PET-OMat-S (machine-learned potential) run on Ba3MgO4 (space group P6_3/mmc, no. 194) (remark: doubtful: the cell is unstable against strain in DFT) finished: single-crystal elastic constant C11 = -26.44 GPa, single-crystal elastic constant C12 = 203.2 GPa, single-crystal elastic constant C13 = 30.50 GPa, single-crystal elastic constant C33 = 168.6 GPa, single-crystal elastic constant C44 = 22.10 GPa